Computed values

Compound & Case & Theory & Remark & Calculated mean energy of the second-lowest majority-spin impurity band in the gap (above the valence band edge) [eV] & Calculated bottom of the second-lowest majority-spin impurity band in the gap (above the valence band edge) [eV] & Calculated top of the second-lowest majority-spin impurity band in the gap (above the valence band edge) [eV] & Filling of the second-lowest majority-spin impurity band in the gap [%] & Share on Bi of the second-lowest majority-spin impurity band in the gap [%] & Projected weight on the bismuth dopant's neighbours of the second-lowest majority-spin impurity band in the band gap [%] \\
\hline
4H polytype of SiC (P6₃mc) with bismuth substituted for 6.25% of its carbon atoms (3.0×10²¹ dopants per cm³) & uncharged dopants in a regular array, each on a hexagonal site next to 4 silicon atoms, r2SCAN lattice as before doping, 3m symmetry at the dopant, SOC ignored & HSE06 on r²SCAN geometries & not checked against measurements; another form is close in energy, and other methods may prefer it; the valence band edge is ill-defined & 1.25 & 0.29 & 2.37 & 89 & 28 & 26 \\